DFT results

Formula & Symmetry & Case & Method & Remark & Surface energy [J/m2] \\
\hline
MoHfGe & Pnma, #62 & (001) face, 12.4 Å thick film & rev-vdW-DF2 & doubtful: it includes the strain energy of another functional's geometry & 2.32 \\
Pd₂Pt₃Fe₄ & C2/m, #12 & (100) face, 8.0 Å thick film & PBEsol & - & 2.32 \\
ZnSi₂O₅ & Cmcm, #63 & (001) face, 14.6 Å thick film & LDA & doubtful: it includes the strain energy of another functional's geometry & 1.15 \\
Au₃Yb & Pmmn, #59 & (100) face, 4.9 Å thick film & HSE06 & doubtful: it includes the strain energy of another functional's geometry & 0.62 \\